Simulation summary

RuRhPt$_{2}$ in I$\bar{4}$m2, tetragonal / r2SCAN / formation enthalpy: -0.01 eV/atom
Ni15InAl4 in P4/mmm / r2SCAN / formation enthalpy: -0.34 eV/atom
Cu$_{2}$ZrTeS$_{2}$ in C2/m, monoclinic / r2SCAN / formation enthalpy: -0.89 eV/atom
Sc$_{3}$ZrMn$_{8}$ in P1, triclinic / r2SCAN / formation enthalpy: -0.12 eV/atom
Sr4Sn2N in I41/amd / r2SCAN / formation enthalpy: -0.73 eV/atom
CuGeAs$_{2}$ in I$\bar{4}$2d, tetragonal / r2SCAN / formation enthalpy: -0.02 eV/atom
CuZnCr$_{4}$Te$_{8}$ in F$\bar{4}$3m, cubic / r2SCAN+rVV10 / formation enthalpy: -0.43 eV/atom
C$_{14}$H$_{16}$O$_{5}$ in P$\bar{1}$, triclinic / r2SCAN+rVV10 / formation enthalpy: -0.32 eV/atom
Pb$_{5}$SnSe$_{6}$ in C2/m, monoclinic / r2SCAN+rVV10 / formation enthalpy: -0.63 eV/atom
Ba$_{2}$Mn$_{2}$P$_{2}$N in C2/m, monoclinic / r2SCAN / formation enthalpy: -1.03 eV/atom
Li$_{2}$CaNbF$_{8}$ in I$\bar{4}$, tetragonal / r2SCAN / formation enthalpy: -3.52 eV/atom
ordered LaAgSn$_{0.5}$Si$_{0.5}$ in P3m1, trigonal / r2SCAN / formation enthalpy: -0.64 eV/atom
La$_{2}$Ag$_{3}$Ga in Imm2, orthorhombic / r2SCAN / formation enthalpy: -0.35 eV/atom
Y$_{3}$Ni$_{8}$Zn in R3m, rhombohedral / r2SCAN / formation enthalpy: -0.35 eV/atom
C7H7IO in Pca21 / r2SCAN+rVV10 / formation enthalpy: -0.09 eV/atom
NiPt$_{2}$Zn$_{3}$ in P$\bar{3}$m1, trigonal / r2SCAN / formation enthalpy: -0.47 eV/atom
HfCoAs$_{2}$ in P4/nmm, tetragonal / r2SCAN / formation enthalpy: -0.61 eV/atom
CaCd3(CO3)4 in R32 / r2SCAN / formation enthalpy: -1.71 eV/atom
MgCu$_{2}$In in Fm$\bar{3}$m, cubic / r2SCAN / formation enthalpy: -0.09 eV/atom
Eu$_{2}$AgTe$_{4}$ in P$\bar{4}$m2, tetragonal / r2SCAN+rVV10 / formation enthalpy: -1.17 eV/atom
Cs4U3Mo3O20 in P1 / r2SCAN / formation enthalpy: -2.70 eV/atom
Au$_{4}$Ge in Cmmm, orthorhombic / r2SCAN / formation enthalpy: 0.09 eV/atom
CaTaGe in P4/nmm / r2SCAN / formation enthalpy: -0.48 eV/atom
Ba2Au3AlGe4 in P-4m2 / r2SCAN / formation enthalpy: -0.52 eV/atom
Er$_{3}$Ru$_{4}$Si$_{12}$ in Cmce, orthorhombic / r2SCAN / formation enthalpy: -0.66 eV/atom
Na$_{2}$CaPuBr$_{8}$ in P2/m, monoclinic / r2SCAN+rVV10 / formation enthalpy: -1.80 eV/atom
Li$_{3}$La$_{3}$InSi$_{2}$ in P$\bar{6}$2m, hexagonal / r2SCAN / formation enthalpy: -0.59 eV/atom
titanium trichloride in C2/m, monoclinic / r2SCAN+U+rVV10 / formation enthalpy: -1.90 eV/atom; vs observed: TiCl3 (phase not stated): formation enthalpy = -172.3 kcal/mol (298 K, reduction equilibria)
CaAu$_{10}$Sn in Pmmm, orthorhombic / r2SCAN / formation enthalpy: -0.17 eV/atom
Ag$_{5}$SbSe$_{5}$ in C2/m, monoclinic / r2SCAN / formation enthalpy: -0.11 eV/atom
CaRuGe in P4/nmm, tetragonal / r2SCAN / formation enthalpy: -0.60 eV/atom
Hf$_{3}$Ru$_{4}$P$_{4}$ in Immm, orthorhombic / r2SCAN / formation enthalpy: -1.00 eV/atom